With a calculation of effective masses (r2SCAN on HSE06's structure, without spin-orbit coupling), we obtain for LuZn₃N₃ (lutetium zinc nitride) in P6₃/mmc, hexagonal a ⟨mh*⟩ of 0.83 m₀, a conduction-band density of states effective mass of 0.14 m₀, an electron effective mass in the lightest direction of 0.13 m₀, a m*e along the heaviest axis of 0.17 m₀, an interband spacing to the next-higher band at the electron band edge of 1.44 eV and a hole density-of-states effective mass of 1.53 m₀.